Computed values

Crystal; Space group; Theory; Result
AgAu2GeS4; I222, #23; r2SCAN+rVV10; "minimum Ge–S interatomic distance 2.24 Å; minimum Au–S interatomic distance 2.33 Å; minimum Ag–S interatomic distance 2.55 Å"
β-SnS; Cmcm; r2SCAN+rVV10; minimum Sn–S interatomic distance 2.57 Å